TiV2Ga4 (I4/mmm, #139) was studied in HSE06 (remark: without LO-TO splitting), where its ω_max(Γ) equals 330 1/cm.

Within PBEsol, Ni8Li3Cu (P-3m1, #164) is found to have a ΔEf of 0.0 eV atom⁻¹.